Simulation summary

Q: What does transition-state theory with Eckart tunneling on PW6B95-D3(BJ)//ωB97X-D3(BJ) give for the gas-phase reaction of TaCl5 with Al(N(CH3)2)3 giving Ta(N(CH3)2)Cl4 and Al(N(CH3)2)2Cl by ligand exchange (remark: not checked against measurements; in ωB97M-V at 300 °C it's limited by collisions, so only an upper bound; a lower saddle may exist; overstated, as the saddle lies below the reactants; the pair may be trapped as a complex)?
A: The log10 rate constant (cm3 molecule-1 s-1, 100 °C, high-P limit) is -9.7, the log10 rate constant (cm3 molecule-1 s-1, 200 °C, high-P limit) is -9.6, the log10 rate constant (cm3 molecule-1 s-1, 300 °C, high-P limit) is -9.7 and the log10 rate constant (cm3 molecule-1 s-1, 400 °C, high-P limit) is -10.1.

Task: estimate the transition-state theory with Eckart tunneling on r2SCAN-D4//ωB97X-D3(BJ) result for the gas-phase reaction NbF5 + HCOOH → Nb(HCOO)F4 + HF (remark: the same calculation in ωB97M-V missed its lab check on rates; overstated, as the saddle lies below the reactants).
Answer: log10 rate constant (cm3 molecule-1 s-1, 100 °C, high-P limit) -14.5, log10 rate constant (cm3 molecule-1 s-1, 200 °C, high-P limit) -14.5, log10 rate constant (cm3 molecule-1 s-1, 300 °C, high-P limit) -14.5 and log10 rate constant (cm3 molecule-1 s-1, 400 °C, high-P limit) -14.4

Task: estimate the transition-state theory with Eckart tunneling on r2SCAN-D4//ωB97X-D3(BJ) result for the vapor-phase ligand metathesis of Nb(CH3)3Cl2 with AlH3 giving NbH(CH3)2Cl2 and AlH2(CH3) (remark: not checked against measurements; overstated, as the saddle lies below the reactants).
Answer: log10 rate constant (cm3 molecule-1 s-1, 100 °C, high-P limit) -9.4, log10 rate constant (cm3 molecule-1 s-1, 200 °C, high-P limit) -9.4, log10 rate constant (cm3 molecule-1 s-1, 300 °C, high-P limit) -9.5 and log10 rate constant (cm3 molecule-1 s-1, 400 °C, high-P limit) -9.9

Task: estimate the transition-state theory with Eckart tunneling on PBE0-D3(BJ)//ωB97X-D3(BJ) result for the gas-phase oxidative addition Ru(cod)(CO)2 + H2 → RuH2(cod)(CO)2 (cod: 1,5-cyclooctadiene) (remark: the same calculation in ωB97M-V missed its lab check on rates; in ωB97M-V at 300 °C it's limited by collisions, so only an upper bound; overstated, as the saddle lies below the reactants; may be far slower at low pressure).
Answer: log10 rate constant (cm3 molecule-1 s-1, 100 °C, high-P limit) -8.8, log10 rate constant (cm3 molecule-1 s-1, 200 °C, high-P limit) -8.8, log10 rate constant (cm3 molecule-1 s-1, 300 °C, high-P limit) -8.8 and log10 rate constant (cm3 molecule-1 s-1, 400 °C, high-P limit) -8.9

Q: What does transition-state theory with Eckart tunneling on ωB97M-V//ωB97X-D3(BJ) give for the gas-phase oxidative addition Ru(cod)(CO)2 + NH3 → RuH(NH2)(cod)(CO)2 (cod: 1,5-cyclooctadiene) (remark: this method missed its lab check on rates; may be far slower at low pressure)?
A: The log10 rate constant (cm3 molecule-1 s-1, 100 °C, high-P limit) is -24.3, the log10 rate constant (cm3 molecule-1 s-1, 200 °C, high-P limit) is -22.2, the log10 rate constant (cm3 molecule-1 s-1, 300 °C, high-P limit) is -20.8 and the log10 rate constant (cm3 molecule-1 s-1, 400 °C, high-P limit) is -19.7.

Task: estimate the transition-state theory with Eckart tunneling on PW6B95-D3(BJ)//ωB97X-D3(BJ) (ωB97X-V for some structures) result for the gas-phase reaction MoO2Br2 + SiH(NH2)3 → MoH(O)2Br + SiBr(NH2)3 (second reactant: a molecular model of a hydride on nitride; surface modeled: silicon nitride) (remark: not checked against measurements; another of the model's groups binds in the highest saddle, which may lie too low).
Answer: log10 rate constant (cm3 molecule-1 s-1, 100 °C, high-P limit) -18.8, log10 rate constant (cm3 molecule-1 s-1, 200 °C, high-P limit) -18.3, log10 rate constant (cm3 molecule-1 s-1, 300 °C, high-P limit) -17.9 and log10 rate constant (cm3 molecule-1 s-1, 400 °C, high-P limit) -17.7

Q: What does transition-state theory with Eckart tunneling on r2SCAN-D4//ωB97X-D3(BJ) give for the gas-phase abstraction pathway from Al(CH3)2Cl + OH to Al(CH2)(CH3)Cl + H2O (remark: in ωB97M-V at 300 °C it's limited by collisions, so only an upper bound; overstated, as the saddle lies below the reactants; the pair may be trapped as a complex)?
A: The log10 rate constant (cm3 molecule-1 s-1, 100 °C, high-P limit) is -9.2, the log10 rate constant (cm3 molecule-1 s-1, 200 °C, high-P limit) is -9.2, the log10 rate constant (cm3 molecule-1 s-1, 300 °C, high-P limit) is -9.1 and the log10 rate constant (cm3 molecule-1 s-1, 400 °C, high-P limit) is -9.1.

Q: What does transition-state theory with Eckart tunneling on r2SCAN-D4//ωB97X-D3(BJ) give for the gas-phase reaction Hf(CH3O)3Cp + SiH(NH2)3 → HfH(CH3O)2Cp + Si(NH2)3(OCH3) (second reactant: a molecular model of a hydride on nitride; surface modeled: silicon nitride) (remark: not checked against measurements; another of the model's groups binds in the highest saddle, which may lie too low; overstated, as the saddle lies below the reactants)?
A: The log10 rate constant (cm3 molecule-1 s-1, 100 °C, high-P limit) is -17.9, the log10 rate constant (cm3 molecule-1 s-1, 200 °C, high-P limit) is -17.8, the log10 rate constant (cm3 molecule-1 s-1, 300 °C, high-P limit) is -17.7 and the log10 rate constant (cm3 molecule-1 s-1, 400 °C, high-P limit) is -17.6.

Task: estimate the transition-state theory with Eckart tunneling on r2SCAN-D4//ωB97X-D3(BJ) result for the vapor-phase conversion of TiCl4 to Ti(N(CH3)2)Cl3 by ligand exchange with SiH3N(CH3)2 (byproduct SiH3Cl) (remark: not checked against measurements).
Answer: log10 rate constant (cm3 molecule-1 s-1, 100 °C, high-P limit) -21.3, log10 rate constant (cm3 molecule-1 s-1, 200 °C, high-P limit) -20.1, log10 rate constant (cm3 molecule-1 s-1, 300 °C, high-P limit) -19.3 and log10 rate constant (cm3 molecule-1 s-1, 400 °C, high-P limit) -18.7

Task: estimate the transition-state theory with Eckart tunneling on r2SCAN-D4//ωB97X-D3(BJ) result for the gas-phase reaction TiCl4 + C6H5OH → Ti(OC6H5)Cl3 + HCl (second reactant: a molecular model of a phenolic hydroxyl; surface modeled: an oxidised carbon mask, or a resist) (remark: not checked against measurements).
Answer: log10 rate constant (cm3 molecule-1 s-1, 100 °C, high-P limit) -17.9, log10 rate constant (cm3 molecule-1 s-1, 200 °C, high-P limit) -17.2, log10 rate constant (cm3 molecule-1 s-1, 300 °C, high-P limit) -16.8 and log10 rate constant (cm3 molecule-1 s-1, 400 °C, high-P limit) -16.5

Q: What does transition-state theory with Eckart tunneling on CCSD(T)//ωB97X-D3(BJ) give for the gas-phase ligand exchange TiBr4 + SiH2Cl2 → TiBr3Cl + SiH2BrCl (remark: not checked against measurements; its basis overbinds saddles with such heavy atoms, so the barrier is probably too low)?
A: The log10 rate constant (cm3 molecule-1 s-1, 100 °C, high-P limit) is -30.0, the log10 rate constant (cm3 molecule-1 s-1, 200 °C, high-P limit) is -26.7, the log10 rate constant (cm3 molecule-1 s-1, 300 °C, high-P limit) is -24.5 and the log10 rate constant (cm3 molecule-1 s-1, 400 °C, high-P limit) is -23.0.

Q: What does transition-state theory with Eckart tunneling on CCSD(T)//ωB97X-D3(BJ) give for the gas-phase ligand exchange TiCpCl3 + AlH3 → TiHCpCl2 + AlH2Cl (remark: not checked against measurements; in ωB97M-V at 300 °C it's limited by collisions, so only an upper bound; overstated, as the saddle lies below the reactants; its basis overbinds saddles with such heavy atoms, so the barrier is probably too low)?
A: The log10 rate constant (cm3 molecule-1 s-1, 100 °C, high-P limit) is -9.4, the log10 rate constant (cm3 molecule-1 s-1, 200 °C, high-P limit) is -9.3, the log10 rate constant (cm3 molecule-1 s-1, 300 °C, high-P limit) is -9.3 and the log10 rate constant (cm3 molecule-1 s-1, 400 °C, high-P limit) is -9.6.

Task: estimate the transition-state theory with Eckart tunneling on r2SCAN-D4//ωB97X-D3(BJ) result for the silyl-transfer reaction InCl3 + SiHCl3 → In(SiCl3)Cl2 + HCl in the gas phase (remark: not checked against measurements).
Answer: log10 rate constant (cm3 molecule-1 s-1, 100 °C, high-P limit) -31.8, log10 rate constant (cm3 molecule-1 s-1, 200 °C, high-P limit) -28.2, log10 rate constant (cm3 molecule-1 s-1, 300 °C, high-P limit) -25.8 and log10 rate constant (cm3 molecule-1 s-1, 400 °C, high-P limit) -24.1

Q: What does transition-state theory with Eckart tunneling on r2SCAN-D4//ωB97X-D3(BJ) give for the gas-phase protolysis ZrCl4 + N2H4 → Zr(NH2NH)Cl3 + HCl (remark: the same calculation in ωB97M-V missed its lab check on rates)?
A: The log10 rate constant (cm3 molecule-1 s-1, 100 °C, high-P limit) is -16.2, the log10 rate constant (cm3 molecule-1 s-1, 200 °C, high-P limit) is -15.5, the log10 rate constant (cm3 molecule-1 s-1, 300 °C, high-P limit) is -15.1 and the log10 rate constant (cm3 molecule-1 s-1, 400 °C, high-P limit) is -14.7.

Task: estimate the transition-state theory with Eckart tunneling on PW6B95-D3(BJ)//ωB97X-D3(BJ) result for the gas-phase reaction Si(CH3)2(N(CH3)2)2 + Si(OH)(OSiH3)3 → Si(OH)(CH3)2(N(CH3)2) + Si(OSiH3)3(N(CH3)2) (second reactant: a molecular model of a lone silanol; surface modeled: silica) (remark: not checked against measurements).
Answer: log10 rate constant (cm3 molecule-1 s-1, 100 °C, high-P limit) -29.6, log10 rate constant (cm3 molecule-1 s-1, 200 °C, high-P limit) -27.4, log10 rate constant (cm3 molecule-1 s-1, 300 °C, high-P limit) -25.9 and log10 rate constant (cm3 molecule-1 s-1, 400 °C, high-P limit) -24.8

Q: What does transition-state theory with Eckart tunneling on r2SCAN-D4//ωB97X-D3(BJ) give for the vapor-phase ligand metathesis of RuCl2(CO)3 with AlH3 giving RuHCl(CO)3 and AlH2Cl (remark: not checked against measurements; in ωB97M-V at 300 °C it's limited by collisions, so only an upper bound; overstated, as the saddle lies below the reactants; the pair may be trapped as a complex)?
A: The log10 rate constant (cm3 molecule-1 s-1, 100 °C, high-P limit) is -9.4, the log10 rate constant (cm3 molecule-1 s-1, 200 °C, high-P limit) is -9.3, the log10 rate constant (cm3 molecule-1 s-1, 300 °C, high-P limit) is -9.3 and the log10 rate constant (cm3 molecule-1 s-1, 400 °C, high-P limit) is -9.2.